We ran PBEsol on Ga diffusion along the Σ11 [1-10] symmetric tilt boundary with a (113) boundary plane in fcc Rh (remark: the same calculation in r2SCAN missed its lab check) and found that its activation energy including any defect formation (along [1-10]) is 2.58 eV, its activation energy including any defect formation (along [33-2]) is 3.42 eV, its activation energy in the easiest direction minus the bulk's is -1.13 eV and its activation energy in the easiest direction minus the bulk's, plus the segregation energy is -1.33 eV.
We ran r2SCAN+rVV10 on r2SCAN geometries on the recoil ejection of O from the surface of Ru(0001), with a quarter layer of O in hcp hollows (2×2) (kick 25° from the outward normal at a random open azimuth to the O atom, which has 3 O-Ru bonds to the surface and is outermost, 1.01 nm² cell at 0 K) (remark: the same calculation in r2SCAN missed its lab check on differences between elements' cohesive energies) and found that its frozen-atom removal energy (to take neutral O far away with every atom frozen) is 6.09 eV.